Simulation summary

DFT (r2SCAN) run on MgHf2Zn3 (P4/mmm, No. 123) finished: interband ε2 (3 eV) = 17, interband ε2 (5 eV) = 6.3
DFT (r2SCAN) run on MgNi4Al3 (P4/mmm, No. 123) finished: interband ε2 (0.5 eV) = 75, interband ε2 (0.75 eV) = 25, interband ε2 (1 eV) = 11, interband ε2 (1.25 eV) = 9.2, interband ε2 (1.5 eV) = 7.6, interband ε2 (2 eV) = 8.2
DFT (r2SCAN) run on MgRhPdSn (F-43m, No. 216) finished: interband ε2 (0.5 eV) = 42, interband ε2 (0.75 eV) = 11, interband ε2 (1 eV) = 5.6, interband ε2 (1.25 eV) = 5.6, interband ε2 (1.5 eV) = 6.5, interband ε2 (2 eV) = 7.2
DFT (r2SCAN) run on ScPd8Bi2 (C2/m, No. 12) finished: interband ε2 (0.5 eV) = 78, interband ε2 (0.75 eV) = 56, interband ε2 (1 eV) = 38, interband ε2 (1.25 eV) = 31, interband ε2 (1.5 eV) = 29, interband ε2 (2 eV) = 23